When BaPb₂Te₃ (P3̄m1) (ε_biax = -1% in the (0001) plane) is calculated with DFT (r2SCAN), the volume is 37.5 Å³/atom.

We ran DFT (r2SCAN) on BIn₃P₄ (Imm2) and found that its volume is 22.9 Å³/atom.